Simulation summary

Calculations on N-precovered Rh(111) (4.0 N per nm²) with adsorbed C<sub>2</sub>H<sub>2</sub> (1.01 nm² of surface per periodic cell) with rev-vdW-DF2 yield a Bader charge on the adsorbate (net) of -0.23 e, an adsorption-induced work function change of -0.39 eV and a largest harmonic frequency of the adsorbed species of 3037 1/cm.